Calculated properties

r²SCAN run on RuPtNi3Al5 (P4mm), Fe substituting for Al (site 2 of 5), 1 in 20 finished: lattice parameter a = 2.980 Å, unit-cell parameter c = 14.19 Å, average distance from the impurity site to the 14 nearest atoms = 2.669 Å, lattice volume change on a per-atom basis = -0.088 %
r²SCAN run on CsCl-type iron monosilicide, point defect Sb_Si, substituted fraction x = 1/16 finished: lattice parameter a = 2.756 Å, average distance from the impurity site to the 8 nearest atoms = 2.449 Å, lattice volume change on a per-atom basis = 3.208 %